HSE06+D3 gives BiO8Se2V in P2_1/c, #14 an a of 6.724 Å, a lattice parameter b of 7.092 Å, a c lattice constant of 26.979 Å and an interaxial angle β of 90.18 deg.